Computed values

GaN(10-10) with one OH on each top Ga and one H on each top N, recoil ejection of NH from the surface, kick along the outward normal to the group NH as a whole, which has 3 N-Ga bonds to the surface and whose N lies 2.22 Å below the highest atom, 0.99 nm² cell at 0 K, one trajectory after a recoil of 8.318 eV
functional: r2SCAN molecular dynamics
NH restoring force (t = 108.05 fs): -0.39 eV/Å
NH restoring force (t = 131.03 fs): -0.29 eV/Å
NH restoring force (t = 149.52 fs): 0.01 eV/Å
NH restoring force (t = 168.84 fs): 0.03 eV/Å
NH restoring force (t = 187.89 fs): 0.04 eV/Å